Computed values

Compound	Symmetry	System	measured	Method	Work function φ [eV]
RhPd2Be3	P-3m1	(10-12) surface	-	r2SCAN meta-GGA	4.78
Sc6Te2S	P2_1/c	(0 1 1) surface	-	r2SCAN meta-GGA	3.42
Ba7In3O2	Cmmm	(0 1 0) surface	-	r2SCAN meta-GGA	2.51
Y2TeI2	R-3m	(0001) surface	-	r2SCAN+rVV10	3.52
Ho2Pt2Cd3	Cmmm	(0 1 0) surface	-	r2SCAN meta-GGA	3.70
Bi6NbO12	R-3	(11-20) surface	-	r2SCAN meta-GGA	5.24
Pr3Pd4Ge4	Immm	(1 1 2) surface	-	r2SCAN meta-GGA	3.74
Cu3Au-type HfIr3	-	(1 1 1) surface	-	r2SCAN meta-GGA	4.79
Ti4Ga5Al	P4/m	(121) surface	-	r2SCAN meta-GGA	4.37
Ta2N	P-3m1	(01-12) surface	-	r2SCAN meta-GGA	4.09
ThCo2Ni3	Cmmm	(2 2 1) surface	-	r2SCAN meta-GGA	3.86
Y4Pd2InGe4	C2/m	(1 1 -2) surface	-	r2SCAN meta-GGA	3.87
MgSb	P4/nmm	(1 0 1) surface	-	r2SCAN meta-GGA	4.35
Dy4P3	R-3m	(01-15) surface	-	r2SCAN meta-GGA	3.17
Ti6Ga2N	P-3m1	(10-10) surface	-	r2SCAN meta-GGA	4.24
Ba2PaO4	Pbam	(0 1 0) surface	-	r2SCAN meta-GGA	1.94
pentaniobium trisilicide	I4/mcm	(2 1 3) surface	-	r2SCAN meta-GGA	4.13
Mg2PtSi2	C2/m	(1 1 2) surface	-	r2SCAN meta-GGA	4.26
yttrium tetraboride	P4/mbm	(1 1 1) surface	YB4 (phase not stated): work function 3.2 eV (1530 to 1890 K, Richardson value, powder cathode on Ta after conditioning, thermionic emission)	r2SCAN meta-GGA	3.14
Fe3Ir4	I4/mmm	(1 0 3) surface	-	r2SCAN meta-GGA	4.52
L12 scandium trialuminide	-	(1 1 1) surface	-	r2SCAN meta-GGA	4.37
ZrMo7	P4/mmm	(3 1 2) surface	-	GGA-PBEsol	3.98
LaIr2Al2	P4/nmm	(1 1 1) surface	-	r2SCAN meta-GGA	3.60
Mg5Ru	C2/m	(2 0 -1) surface	-	r2SCAN meta-GGA	3.36